Computed values

- Mg7CuSi4 (space group Cm), middle pair: DFT (LDA) average DOS within approximately ±0.4 eV of the Fermi level 0.294 states/eV per atom
- Ca6PdSb2 (space group P-62m), Sn replacing Sb, 25% Sn: rMS-RPBEl average DOS within approximately ±0.4 eV of the Fermi level 0.626 states/eV per atom
- MgIrCuAl (space group F-43m), Ru substituting for Ir, 1 in 8: DFT-PBEsol (remark: doubtful) average DOS within approximately ±0.4 eV of the Fermi level 0.371 states/eV per atom
- NiAs-type AlAs (space group P63/mmc): DFT-HSE06 average DOS within approximately ±0.4 eV of the Fermi level 0.163 states/eV per atom
- Ti5Ta (space group P2/m): TPSS average DOS within approximately ±0.4 eV of the Fermi level 1.597 states/eV per atom
- PdWP2 (space group P63/mmc), S substituting for P, 1 in 16: r2SCAN+SOC average DOS within approximately ±0.4 eV of the Fermi level 0.271 states/eV per atom
- MnCoPtNi (space group Pmmm), Al replacing Pt, 1 in 8: DFT-PBEsol average DOS within approximately ±0.4 eV of the Fermi level 1.218 states/eV per atom, spin polarization near EF 24.28 %, highest spin magnetic moment among all atomic sites 2.923 Bohr magnetons
- SrRhGeSi2 (space group I4mm): DFT-HSE06 average DOS within approximately ±0.4 eV of the Fermi level 0.325 states/eV per atom
- Pd4Zn2GaSn (space group P4/mmm): DFT-HSE06 average DOS within approximately ±0.4 eV of the Fermi level 0.292 states/eV per atom
- CuTi2Te4 (space group I4_1/amd), Ag replacing Cu, 1 in 4: DFT-HSE06 (remark: doubtful: the cells may be in different spin or electronic states, so their differences needn't come from the stated change) average DOS within approximately ±0.4 eV of the Fermi level 0.198 states/eV per atom, spin polarization near EF 46.19 %, total spin moment ms of the cell 4.338 Bohr magnetons, highest spin magnetic moment among all atomic sites 0.941 Bohr magnetons
- TiMnIr2Co2Al2 (space group P-4m2): DFT-r2SCAN average DOS within approximately ±0.4 eV of the Fermi level 0.237 states/eV per atom, spin polarization near EF 53.02 %, highest spin magnetic moment among all atomic sites 3.435 Bohr magnetons
- ScNiGa2 (space group Cmcm): HISS average DOS within approximately ±0.4 eV of the Fermi level 0.293 states/eV per atom
- NiCo2Se4 (space group I4_1/amd): DFT-PBEsol average DOS within approximately ±0.4 eV of the Fermi level 0.504 states/eV per atom
- In6GaBi (space group P4/mmm): DFT-r2SCAN average DOS within approximately ±0.4 eV of the Fermi level 0.444 states/eV per atom
- AlB2-type HfB2 (space group P6/mmm), Mo replacing Hf, 1 in 8: DFT-r2SCAN average DOS within approximately ±0.4 eV of the Fermi level 0.156 states/eV per atom
- Nb4Al2CN (space group P-3m1), Sb replacing Nb (next to 3 C), 25% Sb: DFT-r2SCAN average DOS within approximately ±0.4 eV of the Fermi level 0.465 states/eV per atom
- CaLa2CSn (space group P2/m), In replacing Sn, 1 in 6: DFT-HSE06 average DOS within approximately ±0.4 eV of the Fermi level 0.363 states/eV per atom
- Ti4MoRu3 (space group P4/mmm), Hf substituting for Ti (next to 8 Ru), 1 in 16: HSEsol average DOS within approximately ±0.4 eV of the Fermi level 0.436 states/eV per atom
- BaLaTe2 (space group P4/mmm), Se replacing Te (next to 4 Ba and 2 La), 1 in 16: DFT (LDA) average DOS within approximately ±0.4 eV of the Fermi level 0.621 states/eV per atom
- Zr4MoIn3 (space group P4/mmm), Hf replacing Zr (13-fold site), 1 in 16: WC average DOS within approximately ±0.4 eV of the Fermi level 0.661 states/eV per atom
- Ca2Pt4GaSi3 (space group C222), Al replacing Si (5-fold site), 1 in 9: DFT-HSE06 average DOS within approximately ±0.4 eV of the Fermi level 0.371 states/eV per atom
- YAgCu (space group I4mm): DFT-PBEsol average DOS within approximately ±0.4 eV of the Fermi level 0.415 states/eV per atom
- Hf3Si2 (space group P4/mbm), Pd replacing Si, 1 in 12: DFT-HSE06 average DOS within approximately ±0.4 eV of the Fermi level 0.536 states/eV per atom
- TiTa4NbC6 (space group P3m1), neutral Ta-site vacancy (site 3 of 4), 48-atom cell: DFT (LDA) average DOS within approximately ±0.4 eV of the Fermi level 0.306 states/eV per atom